Calculated properties

TASK predicts that a Si dangling bond (backed by one Ge, one O and one Si) with As in place of the Si near the interface of HfO2/SiO2 on Si0.5Ge0.5(001) strained to Si (0.6 Å into the Si0.5Ge0.5 from interface 1, the upper (001) face of Si0.5Ge0.5 against SiO2) (remark: one site in one model; the same calculation in HSE06 missed its lab check) has a defect transition level (0/-2) above E$_V$ of Si$_{0.5}$Ge$_{0.5}$ of 0.56 eV.